## 4H-carborundum [P63mc], As_{Si}-Mg_{Si} complex, 4H polytype, charge 0, spin 1/2, on the quasi-cubic site of Si and the quasi-cubic site of Si, about C1 symmetry, nucleus: Si with 4 C at 1.85 to 1.89 Å, 1.85 Å from the atom with the most spin, the higher in isotropic coupling's size of 2 such
PBEsol on HSE06 geometries results
remark: the isotropic part lacks core polarization
isotropic ²⁹Si hyperfine coupling a: 17.4 MHz
axial ²⁹Si hyperfine coupling b (A∥ = a + 2b): -0.37 MHz

## diamond cubic elemental silicon, Au_{Si}-Se_{Si} complex, charge +2, spin 1/2, about Cs symmetry, nucleus: Si with 4 Si at 2.35 to 2.36 Å, 3.74 Å from the atom with the most spin
PBEsol on HSE06 geometries results
remark: the isotropic part lacks core polarization
isotropic ²⁹Si hyperfine coupling a: -8.08 MHz
axial ²⁹Si hyperfine coupling b (A∥ = a + 2b): -3.10 MHz

## quartz (silicon(IV) oxide) [P3221], Hf_{Si}-Sn_{Si} complex, charge -1, spin 1/2, about C1 symmetry, nucleus: Si with 4 O at 1.59 to 1.64 Å, 3.03 Å from the atom with the most spin
r2SCAN on HSE06 geometries results
remark: a lower, rearranged state exists; the isotropic part lacks core polarization
isotropic ²⁹Si hyperfine coupling a: 6.96 MHz
axial ²⁹Si hyperfine coupling b (A∥ = a + 2b): -0.51 MHz

## zinc-blende Si0.5Ge0.5 [F-43m], W_{i} defect, an ordered alloy, charge +1, spin 1/2, about C3v symmetry, nucleus: Si with 4 Ge at 2.39 to 2.41 Å, 4.6 Å from the atom with the most spin, mean of 6 alike
PBEsol on HSE06 geometries results
remark: sensitive to the k-mesh; the isotropic part lacks core polarization
isotropic ²⁹Si hyperfine coupling a: 1.60 MHz
axial ²⁹Si hyperfine coupling b (A∥ = a + 2b): 0.30 MHz